First-principles data

TaHf2S4Se2 (#164), bismuth-for-sulfur substitution (site 2 of 2), 1 in 16
functional: r2SCAN+rVV10+SOC
density of states within about 0.4 eV of the Fermi level: 0.299 states/eV per atom

TiNb2Mo6 (P-31m)
functional: DFT (LDA)
density of states within about 0.4 eV of the Fermi level: 0.725 states/eV per atom

Heusler GaRu2V
functional: DFT-HSE06
density of states within about 0.4 eV of the Fermi level: 0.062 states/eV per atom

Ni3O8 (#148), sulfur-for-oxygen substitution (4-fold site), 1 in 24
functional: DFT-HSE06
remark: not the ground state
density of states within about 0.4 eV of the Fermi level: 0.144 states/eV per atom
spin polarisation near the Fermi level: 99.97 %
net spin moment of the cell: 12 μB
largest spin moment on one atom: 1.605 μB

Sc3MgN (#221), neutral nitrogen vacancy defect, 35-atom cell
functional: HISS
density of states within about 0.4 eV of the Fermi level: 0.391 states/eV per atom

CoSr2O2Br2 (#139)
functional: BEEF-vdW
density of states within about 0.4 eV of the Fermi level: 0.324 states/eV per atom
spin polarisation near the Fermi level: -73.77 %
largest spin moment on one atom: 2.185 μB

Ru2LaSrSi2 (#99), neutral ruthenium-on-lanthanum antisite, 24-atom cell
functional: HSE03+SOC
density of states within about 0.4 eV of the Fermi level: 0.568 states/eV per atom

Mg2Au9Ag (P4/mmm), neutral Ag interstitial, 48-atom cell
functional: DFT-HSE06
density of states within about 0.4 eV of the Fermi level: 0.233 states/eV per atom

Mo15Ta (#221), niobium-for-molybdenum substitution (site 2 of 4), 1 in 30
functional: SOGGA
density of states within about 0.4 eV of the Fermi level: 0.575 states/eV per atom

Al5Mo (#182), manganese-for-molybdenum substitution, 12.5% Mn
functional: DFT (LDA)
density of states within about 0.4 eV of the Fermi level: 0.224 states/eV per atom

Sc9ZrIn2 (P4/mmm), Y substituting for Sc (site 1 of 4), 1 in 18
functional: WC
density of states within about 0.4 eV of the Fermi level: 1.406 states/eV per atom

NiCo3Ti4 (#38)
functional: DFT-PBEsol
density of states within about 0.4 eV of the Fermi level: 0.883 states/eV per atom
shear modulus (Hill average): 50.95 GPa
Young's modulus (Hill average): 139.9 GPa
highest zone-centre vibration of the computed cell: 305.8 cm⁻¹
Poisson's ratio (Hill average): 0.373
longitudinal speed of sound in a polycrystal: 6.060 km/s

Hf3Te2 (I4/mmm)
functional: SOGGA11
density of states within about 0.4 eV of the Fermi level: 0.560 states/eV per atom

titanium monosilicide (#15)
functional: DFT-HSE06
density of states within about 0.4 eV of the Fermi level: 0.317 states/eV per atom
shear modulus (Hill average): 102.3 GPa
Young's modulus (Hill average): 253.5 GPa
Poisson's ratio (Hill average): 0.239
longitudinal speed of sound in a polycrystal: 8.303 km/s
transverse speed of sound in a polycrystal: 4.861 km/s
experiment: TiSi (Pnma): Young's modulus = 214.84 GPa

NiIr9Cr2 (#123), neutral chromium-on-iridium antisite (site 3 of 4), 48-atom cell
functional: DFT-r2SCAN
remark: doubtful
density of states within about 0.4 eV of the Fermi level: 0.828 states/eV per atom
spin polarisation near the Fermi level: 20.60 %
net spin moment of the cell: 7.325 μB
largest spin moment on one atom: 2.463 μB

AlFe4Si3 (#123), zinc-for-aluminum substitution, 1 in 4
functional: DFT-PBEsol
density of states within about 0.4 eV of the Fermi level: 0.593 states/eV per atom

WTa15 (#221), niobium-for-tantalum substitution (site 1 of 4), 1 in 30
functional: DFT-HSE06
density of states within about 0.4 eV of the Fermi level: 1.042 states/eV per atom

BiSbTe3 (#12), phosphorus-for-tellurium substitution (next to 4 Te), 16.7% P
functional: sX-LDA
density of states within about 0.4 eV of the Fermi level: 0.380 states/eV per atom

indium antimonide-IV (#63), tungsten-for-indium substitution (site 1 of 2), 1 in 12
functional: DFT-r2SCAN
remark: doubtful: the cells may differ in a second way, such as a distortion that only some of them made, so their differences needn't come from the stated change
density of states within about 0.4 eV of the Fermi level: 0.412 states/eV per atom

Nb2VMoCr8 (P-4m2)
functional: MS-PBEl
density of states within about 0.4 eV of the Fermi level: 1.147 states/eV per atom

Sn3Rh4Ca2Sb (#21)
functional: optB88-vdW
density of states within about 0.4 eV of the Fermi level: 0.532 states/eV per atom

Ti2ZnN (P63/mmc), Hg substituting for Zn, 12.5% Hg
functional: DFT-r2SCAN
density of states within about 0.4 eV of the Fermi level: 0.491 states/eV per atom

Zn3Zr (#221), scandium-for-zirconium substitution, 1 in 8
functional: r2SCAN+SOC
density of states within about 0.4 eV of the Fermi level: 0.615 states/eV per atom

SnAg3Se4 (#42)
functional: DFT (LDA)
density of states within about 0.4 eV of the Fermi level: 0.519 states/eV per atom